We ran PBEsol on ordered Sn0.2Si0.8C [No. 160] (+2.4% biaxial strain in the (11-20) plane) and found that its perpendicular strain ε⊥ along the (11-20) normal is -0.789 %.
When hexagonal lanthanum oxysulphide (-1.2% biaxial strain in the (11-20) plane) is calculated with PBEsol, the perpendicular strain ε⊥ along the (11-20) normal is 1.087 %.
We ran PBEsol on Sn2CuCo [No. 164] (-2.4% biaxial strain in the (11-20) plane) (remark: doubtful) and found that its perpendicular strain ε⊥ along the (11-20) normal is 2.618 %.
We ran PBE on ZrWMo2N4 [P-3m1] (-1.5% biaxial strain in the (11-20) plane) and found that its perpendicular strain ε⊥ along the (11-20) normal is 1.166 %.
When 6H-carborundum [No. 186] (+1.2% biaxial strain in the (11-20) plane) is calculated with PBEsol, the perpendicular strain ε⊥ along the (11-20) normal is -0.383 %.
We ran PBEsol on InAlPSb [P3m1] (+2.25% biaxial strain in the (11-20) plane) and found that its perpendicular strain ε⊥ along the (11-20) normal is -1.437 %.
We ran r2SCAN on 2H-aluminum monophosphide (-3.6% biaxial strain in the (11-20) plane) and found that its perpendicular strain ε⊥ along the (11-20) normal is 2.791 %.
We ran PBEsol on NbNaS2 [No. 194] (-1.5% biaxial strain in the (11-20) plane) and found that its perpendicular strain ε⊥ along the (11-20) normal is 0.869 %.